Computed values

polar orthorhombic (Pca21) ZrO2, (101) film at -3% biaxial strain, single domain, axis 1 the long one and 3 along the polarization as counted from fluorite by r2SCAN meta-GGA (remark: not checked against measurements) → second-order elastic constant C11 411 GPa, second-order elastic constant C22 365 GPa, second-order elastic constant C33 378 GPa, second-order elastic constant C23 130 GPa, second-order elastic constant C13 125 GPa, second-order elastic constant C12 180 GPa